PBEsol on r2SCAN+rVV10 geometries predicts that an isolated slab with 6 metal-atom layers built from bulk ferroelectric Pca21 ZrO2 in the (100) orientation (polar axis along c, 1×2 supercell, clean surfaces, 2 Lu substituting for Zr in the second cation layer, 1 O vacancy, both per 51 Å² supercell) (remark: not checked against measurements; the doped film is only metastable) has a Lu solution energy with bixbyite Lu2O3 as source and monoclinic ZrO2 as sink of 0.381 eV per Lu and a doping-induced shift of the dopant-side vacuum level relative to the far-side vacuum level of -0.31 eV.
r2SCAN on r2SCAN+rVV10 geometries gives a free-standing (100) film of 6 cation layers cut from polar orthorhombic (Pca21) HfO2 (polar axis c, 1×2 cell, bare, doped with 2 Lu for Hf and 1 O vacancy per 51 Å² cell, dopants in the middle layers) (remark: not checked against measurements; the doped film is only metastable; includes a rearrangement of a face) a Lu solution energy with bixbyite Lu2O3 as source and monoclinic HfO2 as sink of 0.634 eV per Lu and an absolute value of the change in the vacuum potential jump on dopant incorporation of 0.37 eV.